Computed values

When InAuLaSr (F-43m, #216) is calculated with PBEsol (remark: without LO-TO splitting), the top optical phonon is 126 cm-1. When ZrScSi2P2 (P4mm, #99) (with the lattice vectors of ScZrSi2As2) is calculated with HSE06 (remark: without LO-TO splitting), the top optical phonon is 312 cm-1. When Ni2ZnSb (Fm-3m, #225) (with the lattice vectors of MgNi2Sb) is calculated with r2SCAN (remark: without LO-TO splitting), the top optical phonon is 156 cm-1. We ran PBEsol on RbNbO3 (R3m) (remark: without LO-TO splitting) and found that its top optical phonon is 575 cm-1.